Simulation summary

Within r²SCAN, LaPt4Ag [F-43m] is found to have a density of states N(E) averaged over approximately EF ± 0.2 eV of 0.705 states/eV per atom, a G_VRH of 64.17 GPa, a polycrystalline Young's modulus (Hill) of 171.0 GPa, a second-order elastic constant C11 of 238.1 GPa, a second-order elastic constant C12 of 135.9 GPa and a second-order elastic constant C44 of 74.75 GPa.